| Formula | Symmetry | Case | Theory | Remark | Result |
|---|---|---|---|---|---|
| gaseous In(O)Me | - | name: methyloxoindium | binary-encounter-Bethe (BEB) theory on G0W0 levels//ωB97X-D3(BJ) | not checked against measurements | electron energy at the peak of the ionization cross section 80 eV |
| CHCHCHCHCCHCH* → CHCHCCHCCHCH* + H* step on a η2-CuAl(001) slab with Al/Cu termination, Miller indices referred to axes b < c < a | - | - | RPBE//rev-vdW-DF2 | - | activation barrier from the adsorbed reactant 1.04 eV |
| a-In–Ga–Zn–O with cation ratio In:Ga:Zn = 1:4:1 | - | O atom (bonded to 1 In and 2 Ga; 2.71 Å from the defect) at an O vacancy holding one H (charge -1; as H on metal; the missing O was bonded to 3 Ga; nearest metals Ga at 1.6 Å, Ga at 1.7 Å, Ga at 2.1 Å, Ga at 3.4 Å and Ga at 3.5 Å) | HSE06 on r2SCAN geometries | such values missed their lab check; a learned potential made the glass; metals trap two of the electrons, and in HSE06 such forms are almost never as stable as charge +1 | quadrupole coupling C_Q of ¹⁷O 3.80 MHz |
| the gas-phase dissociation AsH(NMe2)⁺ → AsH + NMe2⁺ (rearranged) | - | - | ωB97M-V//ωB97X-D3(BJ) | not checked against measurements | dissociation energy at 0 K 1.33 eV |
| interstitial H in the HfO2/Ge(001) interface region | - | 7.0 Å into the Ge from interface 1, the upper (001) face of Ge against HfO2, bonded to 2 Ge at charge +1, bonded to 1 Ge at charge -1 | hybrid DFT (HSE06) | one site in one model; a metastable level; this method missed its lab check | transition level above valence band of amorphous HfO2 (0/-1) 1.97 eV; transition level below conduction band of amorphous HfO2 (0/-1) 3.59 eV |
| amorphous In-Ga-O with In:Ga = 1:2 | - | 17 O atoms (those within 4 Å of the defect) at an O vacancy with one H 2.7 Å away (charge -1; as H on metal; the missing O was bonded to 1 In and 2 Ga; the metals nearest to the vacant site are Ga at 0.8 Å, In at 2.3 Å, Ga at 2.8 Å, Ga at 3.2 Å and Ga at 3.5 Å) | DFT (r2SCAN) | not checked against measurements; a learned potential made the glass; metals trap two of the electrons, and in HSE06 such forms are almost never as stable as charge +1; without the cell's charged background, about 0.2 eV higher per unit of positive charge | mean initial-state O 1s binding-energy shift (relative to the same atoms without the defect) -0.06 eV |
| third intermediate in the aqueous cleavage of the Si-O bond of SiF3-OSiH3 (a cluster model of SiO2) by acetic acid | - | 3 further explicit waters, etchant at 1 mol/L, associative path; at this point: adduct | ωB97M-V/SMD//B3LYP-D4 | - | Si-O Wiberg bond order (bond to the leaving group) 0.39; intrinsic atomic orbital charge on the central Si 1.95 e; intrinsic atomic orbital charge on the leaving O -0.84 e |
| TaN | P-62m | Sn migration by the interstitial mechanism | optB86b-vdW on r2SCAN geometries | not checked against measurements; may not be converged with the cell's size | solution energy at the highest saddle (against bulk Sn) 14.26 eV |
| reactant adduct in the vapor-phase ligand-exchange step ZnCl2 + SiH2I2 → ZnClI + SiH2ClI | - | singlet | PW6B95-D3(BJ)//ωB97X-D3(BJ) | not checked against measurements | enthalpy at 298 K relative to the separated reactants -34.0 kJ/mol |
| SiH3Cl* → SiH2Cl* + H* step on Si-terminated CoSi2(111) at a CH2CHCH2 precoverage of 6.3 nm⁻² | - | 1.12 nm² cell | r2SCAN+rVV10//rev-vdW-DF2 | the same calculation in rev-vdW-DF2 missed its lab check on clean surfaces' barriers; the surface itself rearranges; the layer rearranges into a higher form than its reference, and a lower one may exist; the barrier may be too high, as the path starts above the reactants' lowest state; the search may have missed a lower arrangement of the layer; a lower path may have been missed; DFT didn't follow the whole path | reverse activation barrier from the separately adsorbed products 1.61 eV |
| SiMe3(OMe) adsorbed on bare monoclinic HfO2(-111) | - | coverage 0.76 per nm², intact | r2SCAN+rVV10 | not checked against measurements | adsorption energy (negative if bound) -1.38 eV |
| bare, unpassivated amorphous Al2O3 | - | surface Al atom (bonded to 5 O, and to F of the adsorbate; 0.9 Å below the adsorbate-free surface's top heavy atom) beside intact adsorbed WF6, coverage 0.90 per nm² | HSE06 ΔSCF on r2SCAN+rVV10 geometries | its lab check passed, but had no case like this; one small patch, and a learned potential made the glass; partly dissociated, with a bond stretched by over 18%; at best metastable, as a reacted form is lower | core-level Al 2p3/2 binding-energy shift (relative to the substrate's own line) 0.36 eV |
| zinc-blende gallium(III) phosphide | F-43m, No. 216 | Ta_Ga center, net spin 1 μB at charge +1 and 2 μB at charge 0 | DD-r2SCAN | such barriers missed their lab check, and real ones can be far lower | Marcus capture barrier (hole capture at charge 0) 0.98 eV |
| interstitial Ag in amorphous Zr2Al2O7 | - | charge -1, mean over cells' lowest sites | DFT (r2SCAN) | this method missed its lab check; a learned potential made the glass; charge or spin leaves the guest in some cells | distance from Ag to its nearest atom 2.29 Å |
| zinc-blende GaAs | F-43m | interstitial Au, charge +1 | DFT (r2SCAN) | - | distance from Au to Ga (the 3 nearest Ga) 2.55 Å; stretching force constant between Au and Ga (the 3 nearest Ga) 4.3 eV/Å²; distance from Au to As (the 3 nearest As) 2.55 Å; stretching force constant between Au and As (the 3 nearest As) 5.1 eV/Å² |
| subsurface interstitial P under the Al/Ru-terminated RuAl(110) surface | - | 1.3 P atoms/nm², most stable site 2.15 to 4.3 Å deep | RPBE on rescaled rev-vdW-DF2 geometries | the same calculation in rev-vdW-DF2 missed its lab check on pure metals; a host atom moved far off its site; metastable, as a structure with a displaced host atom lies lower | absorption energy (P taken from gaseous PH3 minus 3/2 H2, negative if exothermic) 1.88 eV; energy relative to P on the surface 3.58 eV |